DFT results

We ran r²SCAN on cubic Co2NbSi in Fm-3m, no. 225 and found that its rigidity modulus is 88 GPa and its modulus of elasticity in tension is 233 GPa.

When orthorhombic NdNi2In in Pmma, no. 51 is calculated with r²SCAN, the rigidity modulus is 38 GPa and the modulus of elasticity in tension is 101 GPa.

We ran r²SCAN on W5N6 in P63/mcm and found that its rigidity modulus is 198 GPa and its modulus of elasticity in tension is 496 GPa.

We ran r²SCAN+rVV10 on monoclinic ordered Sr0.5Ca0.5I2 in P2/m, no. 10 and found that its rigidity modulus is 7 GPa and its modulus of elasticity in tension is 18 GPa.

We ran r²SCAN on FeBe16Sn7Ge8As32 in P-4 and found that its rigidity modulus is 45 GPa and its modulus of elasticity in tension is 113 GPa.

We ran r²SCAN+rVV10 on monoclinic ReB26N27 in Cm, no. 8 and found that its rigidity modulus is 93 GPa and its modulus of elasticity in tension is 229 GPa.

We ran PBEsol on YRu3Si2 in P6/mmm and found that its rigidity modulus is 87 GPa and its modulus of elasticity in tension is 228 GPa.

We ran r²SCAN on monoclinic Sc2ZnAl3Ge4 in Pm, no. 6 and found that its rigidity modulus is 48 GPa and its modulus of elasticity in tension is 120 GPa.